At the PBE level, rhombohedral TaSiC2(11-20) (R3m) (film thickness 6.4 Å) (remark: doubtful: it includes the strain energy of another functional's geometry) shows a surface energy σ of 1.97 J m⁻².

According to PBEsol, tetragonal HfZrC2(100) (P4/nmm) (film thickness 8.2 Å) has an average distance from each atom to its closest neighbor of 2.241 angstrom, a distance between the top and bottom atomic planes of the slab of 6.471 angstrom and a shortest interatomic distance of 2.177 angstrom.

According to PBE, the point defect Au_Ag (next to 9 Ag and 3 In) in hexagonal Ag3In (P-6m2) (x_Au = 3.7%) (remark: doubtful) has an electronic DOS in a window of about ±0.4 eV centered on the Fermi energy of 0.252 states/eV per atom.

At the r2SCAN+D3(BJ) level, hexagonal ZrSSe (P6_3mc) shows an electronic DOS in a window of about ±0.4 eV centered on the Fermi energy of 0.129 states/eV per atom.

At the PBE level, hexagonal HfMoN2(11-20) (P-6m2) (film thickness 7.4 Å) shows an electronic DOS in a window of about ±0.2 eV centered on the Fermi energy of 0.560 states/eV per atom.

According to AM05, Cs2NaAgF6 (I4/mmm) (remark: doubtful) has a hole effective mass (harmonic mean over directions) of 7.707 m₀.

According to HSE06, the point defect Fe_Ti (site 2 of 2) in hexagonal barium titanium oxide (sublattice concentration 1/6) has a theoretical energy of the lowest unoccupied state relative to the highest occupied state of 0.000 eV, a net spin magnetic moment per cell of 4 μB and a maximum local spin moment of 3.738 μB.

According to r2SCAN, trigonal CdHg2Se3 (P3m1) has an a-axis length of 4.364 angstrom and a c-axis length of 10.67 angstrom.

At the PBE+D3(BJ) level, Al2B2P3N (Pm) shows a theoretical band gap E_g of 0.00 eV.

According to PBE+D3(BJ), the point defect Nb_Mo in 2H-molybdenum(IV) sulfide (P6_3/mmc) (sublattice concentration 1/8) has an a-axis length of 3.175 angstrom, a c-axis length of 11.91 angstrom, a mean dopant–neighbour distance over the 6 closest atoms of 2.430 angstrom and a relative change in volume per atom of 0.356 %.

According to rev-vdW-DF2, the point defect Fe_Mo (site 3 of 4) in trigonal Mo4S5Se3 (P3m1) (x_Fe = 25%) (remark: doubtful: the moment doesn't fit the electron count, so bands are partly filled on this k-mesh) has a net spin magnetic moment per cell of 1.336 μB and a maximum local spin moment of 1.329 μB.

According to HSE06@PBE, rhombohedral Li6SbAs(10-10) (R-3m) (film thickness 6.5 Å) has an EA of 2.60 eV.